formula; case; theory; remark; result
the aqueous cleavage of the Al-O bond of Al(OH)2(H2O)-OAl(OH)2(H2O) (a cluster model of Al2O3) by HCl; 3 further explicit waters, etchant at 1 mol/L, its parts already together, a path on which the metal first binds the new group; r2SCAN-D4/SMD//B3LYP-D4; "this method missed its lab check; the change with temperature is unreliable; the metal has fewer neighbors than in many solids, so may react far more easily than its film; the metal may hold too few waters; ωB97M-V's barriers on metals are below measured ones; forms with a further bridge, which can be much lower, were left out"; log10 of the Eyring rate per bond in s⁻¹ (80 °C, 1 mol/L of preassociated etchant) 4.1
hydrolysis of the Ge-Ge bond in Ge(GeH3)2F-GeH3 (a cluster model of germanium) in aqueous solution; direct mechanism in pure water, no adduct, 3 extra explicit H2O; ωB97M-V/C-PCM//B3LYP-D4; "this method missed its lab check; the change with temperature is unreliable; a lower path may exist; ωB97M-V's barriers for Ge and SiGe are far above those from measured etch rates"; "log10 of the Eyring rate per bond in s⁻¹ (80 °C, in pure water) -12.4; log10 of the Eyring rate per bond in s⁻¹ (160 °C, in pure water) -9.2"
aqueous cleavage of the B-O bond of [B(OH)F2-OSiH3]⁻ (a cluster model of borosilicate glass) by F⁻; dissociative mechanism, 3 additional explicit waters, etchant concentration 1 mol/L; r2SCAN-D4/SMD//B3LYP-D4; "this method missed its lab check; the change with temperature is unreliable; continuum solvation is poor at so high a charge"; log10 of the Eyring rate per bond in s⁻¹ (80 °C, 1 mol/L of etchant) -5.2
Si-Si oxidation in the Si(OH)3-SiH3 silicon cluster model by Br2(aq); one-step oxidation, [etchant] = 1 M, 3 extra explicit H2O; PBE0-D3(BJ)/SMD//B3LYP-D4; "this method missed its lab check; the change with temperature is unreliable"; log10 of the Eyring rate per bond in s⁻¹ (80 °C, 1 mol/L of etchant) 3.1
rupture of the Si–O linkage of SiF3-OSi(OH)3 (a molecular model of SiO2) on attack by HF together with CH3COOH in water; 3 extra explicit H2O, [preassociated etchant] = 1 M, associative mechanism; PBE0-D3(BJ)/SMD//B3LYP-D4; "this method missed its lab check; the change with temperature is unreliable"; log10 of the Eyring rate per bond in s⁻¹ (80 °C, 1 mol/L of preassociated etchant) 7.0
the aqueous oxidation of the Si-Sb bond of SiH2(OH)-SbH2 (a cluster model of antimony-doped silicon) by peracetic acid; 3 further explicit waters, etchant at 1 mol/L, multistep oxidation; ωB97M-V/C-PCM//B3LYP-D4; "this method missed its lab check; the change with temperature is unreliable; B3LYP-D4 and ωB97M-V disagree, so the saddle may be misplaced"; log10 of the Eyring rate per bond in s⁻¹ (80 °C, 1 mol/L of etchant) -2.1
aqueous cleavage of the Al-O bond of Al(OH)2(H2O)-OSi(OH)3 (a cluster model of a silicate of Al) by oxalic acid; 1 M etchant, 3 more waters treated explicitly, bond from the metal to the incoming group forms first; PBE0-D3(BJ)/SMD//B3LYP-D4; "this method missed its lab check; the change with temperature is unreliable; the metal has fewer neighbors than in many solids, so may react far more easily than its film; the metal may hold too few waters; ωB97M-V's barriers on metals are below measured ones; forms with a further bridge, which can be much lower, were left out"; log10 of the Eyring rate per bond in s⁻¹ (80 °C, 1 mol/L of etchant) 4.8
the aqueous oxidation of the Si-Sn bond of Si(OH)3-SnH3 (a cluster model of SiGeSn) by H2O2; 3 further explicit waters, etchant at 1 mol/L, multistep oxidation; LC-ωPBE-D3(BJ)/SMD//B3LYP-D4; "this method missed its lab check; the change with temperature is unreliable"; log10 of the Eyring rate per bond in s⁻¹ (80 °C, 1 mol/L of etchant) -4.1